Sb on N's site in free-standing monolayer h-BN by r2SCAN+rVV10 -> q at E<sub>F</sub> = E<sub>VBM</sub> + E<sub>g</sub>/2 0.00 e